Task: estimate the r2SCAN0 result for GaRhF6 (space group R-3).
Answer: calculated band gap E_g 5.4 eV

Q: What does r2SCAN, with faces that a learned potential relaxed and DFT didn't give for Hf2CBi (space group P63/mmc)?
A: The formation energy of a 5 nm nanoparticle from MLIP-relaxed slabs (no DFT relaxation) is -0.443 eV per atom.

Q: What does r²SCAN give for the Va_N⁰ defect in Hf3SiN2 (space group P6_3/mmc) (N-rich)?
A: The E_f is 3.5 eV.

Task: estimate the r²SCAN result for NiAs-type ZrTe.
Answer: enthalpy of formation -1.0 eV per atom

Q: What does a constant relaxation time in r2SCAN with spin-orbit coupling give for AgCuZnSiTe4 (space group I-4) (temperature: 300, doping: 20)?
A: The Seebeck coefficient at 300 K and an electron concentration of 10²⁰ cm⁻³ in the constant relaxation time approximation is -65 μV/K and the thermopower at 300 K for hole doping of 10²⁰ cm⁻³ within the constant scattering time approximation is 102 μV/K.

Q: What does r2SCAN+U give for In11RhMo12O48 (space group Cmmm)?
A: The G is 90 GPa and the E-modulus is 236 GPa.

Task: estimate the r²SCAN result for In2SnS4 (space group C2/m).
Answer: enthalpy of formation -0.6 eV per atom

Task: estimate the r²SCAN result for YAl2Si2(10-11) (space group P-3m1) (remark: on (10−11), next to Al).
Answer: dissociation barrier of adsorbed H2 (r2SCAN) 0.84 eV, activation barrier E_a for dissociative adsorption of H2(g) calculated with the r2SCAN functional 0.666 eV, r²SCAN co-adsorption energy of adjacent H2 fragments -0.93 eV and E_TS(H2 dissociation, r²SCAN) 0.67 eV

Q: What does r2SCAN+rVV10 give for TlIn7Te4Se16 (space group I-4)?
A: The enthalpy of formation is -0.4 eV per atom.

Task: estimate the r²SCAN result for Mn5Ga(31-1) (space group C2/m).
Answer: surface energy σ 1.6 J/m2

Task: estimate the r²SCAN result for Ni7Ge4 (space group Imm2) (remark: another defect is cheaper).
Answer: minimum site-exchange energy of two unlike atoms 1.41 eV

Task: estimate the the study of adsorption in HSE06+D4 (starting from r2SCAN's structures) result for Pd3Se(112) (space group Cmcm).
Answer: HSE06+D4 adsorption energy of carbon 2.74 eV, HSE06-D4 adsorption energy of CH3 0.89 eV and E_ads(C) − E_ads(CH3) (HSE06+D4) 1.85 eV

Q: What does r2SCAN+rVV10 give for spinel HgIn2S4 (anion: S)?
A: The ΔE_rxn for hydrolytic decomposition yielding H2S is 0.05 eV per H₂O.

Q: What does r²SCAN give for the (11-20) surface of Mg2IrGe (space group P63/mmc) (slab: large)?
A: The E_ads(H) from r2SCAN is -0.799 eV.

Task: estimate the r²SCAN result for Ni2Si3 (space group Pnma).
Answer: V/N 13 Å^3/atom

Q: What does r²SCAN give for Sc3ZnO(211) (space group Pm-3m)?
A: The electron work function is 3.6 eV.

Q: What does r²SCAN give for the (130) surface of Ca4LaO(BO3)3 (space group Cm)?
A: The surface energy σ is 1.0 J/m2.

Q: What does r²SCAN give for the (011) surface of Ca4CrN4 (space group Pnma) (no spin)?
A: The surface energy σ is 0.9 J/m2.

Q: What does r²SCAN give for the (102) surface of MgZnSi2P4 (space group I-4)?
A: The surface energy σ is 0.9 J/m2.

Task: estimate the PBEsol result for Ir7Ga (space group Fm-3m).
Answer: G 186 GPa and E-modulus 475 GPa

Q: What does HSE06 give for Al5As3Se3 (space group Cm)?
A: The calculated minimum direct band gap is 2.18 eV.

Q: What does r²SCAN give for Co5Ru11 (space group P4/mmm)?
A: The bulk modulus K is 275 GPa.

Q: What does r2SCAN+rVV10 give for A15 Ta3Sn(211)?
A: The surface energy σ is 2.3 J/m2.

Q: What does r²SCAN give for Ni6Pt5 (space group P1)?
A: The largest local moment is 0.99 μ_B, the magnetisation μ_0M is 0.57 T, the Fermi-level spin polarization magnitude is 57 % and the energy change from FM to the most stable non-FM ordering is 50 meV per magnetic atom.